Calculated properties

trigonal Zr6N6Te2S (space group P-31m) was studied in r²SCAN+SOC, where its volume equals 16.1 Å³ per atom.
Within PBEsol, Sc4SbBi3 (space group P2/c) is found to have a volume of 25.7 Å³ per atom.
ZrW2Te6 (space group P-31m) was studied in vdW-DF3-opt2, where its volume equals 26.8 Å³ per atom.
Within r2SCAN, tetragonal SrIrCoSi2 (space group I-4m2) is found to have a volume of 17.3 Å³ per atom.
Within r2SCAN, WPd8 (space group I4/mmm) is found to have a volume of 14.9 Å³ per atom.
Within PBEsol, TaNb3Ga2 (space group Amm2) is found to have a volume of 16.7 Å³ per atom.
Within HSE06, tetragonal CuAgMnSiS4 (space group I-4) is found to have a volume of 20.2 Å³ per atom.
Within r2SCAN, V12AlGaN2 (space group R-3) is found to have a volume of 12.6 Å³ per atom.
trigonal CaMgCu2P2 (space group P-3m1) was studied in PET-OMAD-S (machine-learned potential), where its volume equals 16.3 Å³ per atom.
Within PBEsol, monoclinic MoNbAs3 (space group C2/m) is found to have a volume of 17.8 Å³ per atom.
Within EAM (force field), NiCu (space group C2/m) is found to have a volume of 11.3 Å³ per atom.
Within r2SCAN, orthorhombic CaO2 (space group Immm) is found to have a volume of 12.7 Å³ per atom.
orthorhombic Ni5Au (space group Cmmm) was studied in r2SCAN (remark: doubtful), where its volume equals 11.8 Å³ per atom.
tetragonal Nb2Ru (space group I4/mmm) was studied in r2SCAN, where its volume equals 16.5 Å³ per atom.
Pb2TiNbO6 (space group P4/mmm) was studied in PBEsol, where its volume equals 12.6 Å³ per atom.
hexagonal LaAg3Zn2 (space group P63/mmc) was studied in PET-OMAD-S (machine-learned potential), where its volume equals 19.5 Å³ per atom.